Simulation summary

amorphous InGaZnO4 with 6.9 OH per nm², reaction O-H* + HfCl4 → O-HfCl3* + HCl at a full inhibitor layer of butanethiol (bound by BuSH + OH* → C4H9S* + H2O; 5.2 per nm²), less one molecule per cell,, 1.16 nm² cell by HSE06-D3(BJ)//r2SCAN+rVV10 (remark: not checked against measurements; from a constrained structure, not a true saddle; one patch of a glass that a learned potential made; the slab has a lower form; the true top may be higher) -> transition-state energy (relative to the separated reactants) -0.39 eV, activation barrier (from the adsorbed state) 0.66 eV, shift of the transition-state energy by the inhibitor (inhibited less uninhibited surface, each at its best site) 1.50 eV